Computed values

tetragonal Pb2HFBr2 in P-4m2 by LDA => hole effective mass m_h* harmonically averaged over directions 0.572 m0
monoclinic Rb4Te3Se in Pm, biaxially strained by -1.5% in the (001) plane by rMS-RPBEl => hole effective mass m_h* harmonically averaged over directions 0.718 m0